Calculated properties

We ran r2SCAN on HSE06 geometries on interstitial Ir in alpha-quartz SiO2 (P3221) (charge +1, spin 1, about C2 symmetry, nucleus: O with 2 Si at 1.63 Å, 2.67 Å from the atom with the most spin, mean of 2 alike) and found that its e²qQ/h for ¹⁷O is -5.14 MHz and its ∫(ρ↑ − ρ↓) dV over the atom's Voronoi cell is 0.071 electrons.